DFT results

Calculations on the etch step (*Si)2(*SiF)SiF + HF(g) → (*Si)(*SiF)SiF2 + *SiH (HF breaking the Si-Si back bond; doped with As; As in place of a subsurface Si, two bonds from the site) on F-terminated Si(100)-(2×1) (one F per dimer atom) (1.18 nm² cell) with HSE06-D3(BJ)//r²SCAN+rVV10 (remark: not checked against measurements; a state is metallic, and so sensitive to the k-mesh; its electronic state is in doubt) yield an adsorption energy of the pre-reaction complex (negative if exothermic) of -0.34 eV.